* NiSi(010) slab with one O atom substituted at the Si site 5.0 Å below its Ni/Si-terminated surface, b < a < c setting, O relaxes off-site: BEEF-vdW on rescaled rev-vdW-DF2 geometries (remark: the same calculation in rev-vdW-DF2 missed its lab check on pure metals) substitutional formation energy E_f (μ_O from gaseous H2O minus H2, μ_Si from bulk solid Si) 2.99 eV
* single Ge_Al defect 2.9 Å beneath the Al-terminated NiAl(100) surface: BEEF-vdW on rescaled rev-vdW-DF2 geometries (remark: the same calculation in rev-vdW-DF2 missed its lab check on pure metals; the clean slab may be magnetic) Ge_Al defect formation energy with chemical potentials from solid Ge and solid Al 1.21 eV